Q: What does PBEsol give for Cr at the Sn position in monoclinic Ag₂CdSnSSe₃ (space group Cm, No. 8) (1 in 4)?
A: The total magnetic moment per cell is 1.926 μ_B and the largest local magnetic moment (spin contribution) is 1.933 μ_B.

Task: estimate the PBEsol result for Ga at the Si position (next to 6 Pt and 3 Zr) in monoclinic Zr₃Pt₄Si₄ (space group C2/m, No. 12) (1 in 12) (remark: doubtful: it relaxed to a cell whose proportions differ from the given one's by over 8%).
Answer: energy of substitution 0.5 eV